| Crystal | Case | Functional | Remark | Result |
|---|---|---|---|---|
| pristine (100) surface of TiN | inhibitor layer of phenol (bound by phenol → C6H5O* + ½ H2), 1.78 nm² surface unit cell | optB88-vdW//r²SCAN+rVV10 | r2SCAN+rVV10 missed its lab check on layers' densities and losses; its electronic state is in doubt | differential adsorption reaction energy per molecule, 0 → 0.6 molecules/nm² (negative = exothermic) -1.84 eV |
| surface-hydroxylated (1̄11)-oriented monoclinic HfO₂ carrying 2.3 terminally bound and 2.3 bridged OH per nm² | inhibitor layer of aniline (bound by aniline + OH* → C6H6N* + H2O), 1.31 nm² surface unit cell | r²SCAN+rVV10 | this method missed its lab check on layers' densities and losses | differential adsorption reaction energy per molecule, 0 → 0.8 molecules/nm² (negative = exothermic) 0.13 eV |
| bare W(110) slab | inhibitor layer of pinacolborane (bound by HBpin → BC6H12O2* + ½ H2), 1.48 nm² surface unit cell | optB88-vdW//r²SCAN+rVV10 | r2SCAN+rVV10 missed its lab check on layers' densities and losses | differential adsorption reaction energy per molecule, 0 → 0.7 molecules/nm² (negative = exothermic) -1.24 eV |
| bare TaN(100) (cubic, distorted) | inhibitor layer of bis(dimethylamino)dimethylsilane (bound by SiMe2(NMe2)2 → SiC4H12N* + C2H6N*), 1.54 nm² surface unit cell | r²SCAN+rVV10 | this method missed its lab check on layers' densities and losses; its electronic state is in doubt | differential adsorption reaction energy per molecule, 0 → 0.6 molecules/nm² (negative = exothermic) -2.71 eV |
| bare Cu(111) slab | inhibitor layer of CF3C2H4SH (bound by CF3C2H4SH → C3H4SF3* + ½ H2), 1.48 nm² surface unit cell | r²SCAN+rVV10 | this method missed its lab check on layers' densities and losses | differential adsorption reaction energy per molecule, 0 → 0.7 molecules/nm² (negative = exothermic) -1.41 eV |
| bare Rh(111) slab | inhibitor layer of aniline (bound by aniline → C6H6N* + ½ H2), 0.99 nm² surface unit cell | RPBE//r²SCAN+rVV10 | r2SCAN+rVV10 missed its lab check on layers' densities and losses; its electronic state is in doubt | differential adsorption reaction energy per molecule, 0 → 1 molecules/nm² (negative = exothermic) -0.04 eV |